1. otherwise H-terminated Si(001)-(2×1), reaction GaCl3(g) → GaCl2* + Cl* (dissociative adsorption) at the two atoms of one dimer (bare Si and bare Si), in-plane supercell area 2.36 nm²: r2SCAN+rVV10 (remark: this method missed its lab check on barriers; a lower path may exist; no saddle was found) activation energy from the start of the reaction path 0.00 eV